Simulation summary

Within r2SCAN, interstitial O near the a-HfO₂/a-SiO₂ interface (0.7 Å from interface 2 in the amorphous SiO₂ layer, with 1 Hf and 1 Si nearest neighbors at charge 0 versus 2 Hf and 1 Si at charge -2) (remark: one site in one model; a metastable level in HSE06; the defect moves or rebonds away from this site; its depth differs with its charge; the same calculation in HSE06 missed its lab check) is found to have a transition level above valence band of amorphous HfO2 (0/-1) of 1.17 eV.

near-interface oxygen vacancy in a-HfO₂/a-Al₂O₃ (z = 1.0 Å into a-Al₂O₃ (z = 0 at interface 2), bonding neighbors: 2 Al, 1 Hf) was studied in HSE06 (remark: one site in one model; a metastable level; not converged with the cell's size; a lower structure may be missing; this method missed its lab check), where its transition level above valence band of amorphous HfO2 (+2/+1) equals 4.18 eV, its transition level below conduction band of amorphous HfO2 (+2/+1) equals 1.37 eV, its transition level above valence band of amorphous Al2O3 (+2/+1) equals 3.98 eV and its transition level below conduction band of amorphous Al2O3 (+2/+1) equals 1.46 eV.